formula	symmetry	system	theory	result	experiment
In4GaAl3Sb8	R3m	-	HSE06	computed widest gap near the Fermi level 0.661 eV; computed gap between filled and empty levels 0.661 eV	-
Np4As3P	Im-3m	-	PBEsol	formation energy -0.40 eV/atom	-
PuRh3	Pm-3m, #221	(111) surface, 9.1 Å thick layer	LDA (VWN)	computed band gap 0.00 eV	bulk PuRh3 (AuCu3 type, Pm-3m): band gap = 0 eV (metallic, no gap)
Zr3Co4Ge2Si2	Immm, #71	neutral cobalt-on-germanium antisite, 33-atom host supercell	r²SCAN+rVV10	density of states within about 0.4 eV of the Fermi level 0.712 states/eV per atom	-
Ca2Al2O5	Ima2, #46	rhodium on the aluminum site (4-fold site), 1-in-8 replacement	r²SCAN	net spin moment of the cell 2 μB; largest spin moment on one atom 1.122 μB	-
MgLaPdAg	R3m, #160	(11-20) surface, 7.0 Å thick layer	r²SCAN+rVV10	computed band gap 0.00 eV	-
MgHfAs	Fmmm, #69	-	r²SCAN	volume 20.0 Å³/atom	-
γ′-TaCo3	-	bismuth on the tantalum site, 1-in-8 replacement	LDA	density of states within about 0.4 eV of the Fermi level 1.187 states/eV per atom	-